DFT results

| formula | symmetry | case | method | remark | result |
|---|---|---|---|---|---|
| rhombohedral CaCsN$_3$O$_6$ | R3 | potassium substituting for cesium (K$_\text{Cs}$), sublattice concentration 1/4 | HISS+SOC | - | theoretical maximum gap around the Fermi energy 5.724 eV; theoretical energy separation between the highest filled and lowest empty states 5.724 eV |
| Al3GaSb2As2 | Amm2 | - | DFT (LDA) | - | CBM effective mass 0.06 m₀ |
| tetragonal Ag$_2$GaAlO$_4$ (silver gallium aluminum oxide) | I$\bar{4}$ | - | vdW-DF3-opt2 | - | volume per atom 13 Å³ per atom |
| trigonal As$_2$Se$_3$ | P$\bar{3}$m1 | - | LDA (VWN) | - | directionally averaged hole effective mass (harmonic mean) 0.416 m₀ |
| trigonal Hf-Zr-Fe-Bi compound Hf$_3$Zr$_3$FeBi$_2$ | P31m | - | DFT-HSE06 | doubtful: the cell's symmetry or starting geometry may have kept it from a lower structure | average DOS within approximately ±0.4 eV of the Fermi level 0.601 states/eV per atom |
| stannite-type SnHgCu$_2$Te$_4$ | - | gold substituting for tin (Au$_\text{Sn}$), sublattice concentration 1/4 | DFT-r2SCAN | - | substitution energy E$_{sub}$ 1.0 eV |
| monoclinic Pd-Au compound Pd$_5$Au$_7$(100) | C2/m | 19.3 Å thick film | DFT-PBEsol | - | surface energy per unit area 1.5 J m⁻² |
| cubic Au$_3$NbTe$_4$ (gold niobium telluride) | P$\bar{4}$3m | bismuth substituting for tellurium (Bi$_\text{Te}$), sublattice concentration 1/16 | DFT-HSE06 | doubtful: it includes the strain energy of another functional's geometry | substitution energy E$_{sub}$ 1.5 eV |
| cubic Sr-Ca-Sn compound SrCaSn(110) | F$\bar{4}$3m | 16.3 Å thick film | SCAN | doubtful: it includes the strain energy of another functional's geometry | surface energy per unit area 0.6 J m⁻² |
| monoclinic Gd$_2$Cl$_3$ (gadolinium chloride) | C2/m | neutral gadolinium self-interstitial (Gd$_\text{i}$), simulation box of 30 atoms | DFT-PBEsol | - | total spin moment per cell 92 Bohr magnetons; highest spin moment of any atom 7.103 Bohr magnetons |
| GeSi2 | Pmna | (001) surface, 11.0 Å film, hydrogen-capped | DFT-HSE06 | - | theoretical bandgap energy 1.6 eV |
| hexagonal Li$_3$As (lithium arsenide) | P6$_3$/mmc | (0001) facet, 7.8 Å thick film | G0W0+BSE | - | E$_b$ (lowest direct exciton) 0.593 eV; energy of the lowest optically active exciton 2.020 eV |
| TaTi2O6 | P-31m | (11-20) surface, 7.4 Å film | PBEsol+DMFT | - | theoretical bandgap energy 0.0 eV |
| SrGaAlSe4 | P4/nbm | (100) surface, 11.5 Å film | DFT-HSE06 | - | IP 6.6 eV |
| IrIn | C2/m | - | DFT-r2SCAN | - | theoretical bandgap energy 0.0 eV |
| tetragonal Sr$_2$Cs$_2$PAs | P4mm | silicon substituting for arsenic (Si$_\text{As}$), doped with 25% silicon | DFT-r2SCAN | - | total spin moment per cell 1 Bohr magnetons |
| hcp Au | P63/mmc | Cu substituting for Au, 1 in 36 | DFT-PBEsol | doubtful | average DOS within approximately ±0.4 eV of the Fermi level 0.322 states/eV per atom |
| tetragonal Sc-Ti-Ga compound ScTi$_2$Ga$_4$(101) | I4/mmm | 8.3 Å thick film | DFT-HSE06 | - | average DOS within approximately ±0.2 eV of the Fermi level 0.639 states/eV per atom |
| Mn5Si3-type Y$_5$Si$_3$ | - | tin substituting for silicon (Sn$_\text{Si}$), sublattice concentration 1/12 | DFT-r2SCAN | - | substitution energy E$_{sub}$ 0.0 eV |
| Cd3S2Te | P3m1 | (11-20) surface, 10.7 Å film | DFT-r2SCAN | - | surface energy per unit area 0.3 J m⁻² |
| tetragonal MgMnP (magnesium manganese phosphide) | P4/nmm | (100) facet, 9.3 Å thick film | DFT-r2SCAN | - | WF 4.2 eV |
| orthorhombic Co-Ni-Al compound CoNi$_3$Al$_3$ | Imm2 | - | DFT-HSE06 | - | magnetization M 0.3 μB/atom |
| orthorhombic CaPd$_3$Si$_2$ (calcium palladium silicide) | Imm2 | - | HSE12 | - | average DOS within approximately ±0.4 eV of the Fermi level 0.259 states/eV per atom |
| trigonal Co-Ni-Ga compound Co$_2$NiGa$_3$(10$\bar{1}$0) | P$\bar{3}$m1 | 7.0 Å thick film | DFT-r2SCAN | - | average DOS within approximately ±0.2 eV of the Fermi level 0.519 states/eV per atom; spin polarization P close to the Fermi level -25.10 %; highest spin moment of any atom 1.491 Bohr magnetons |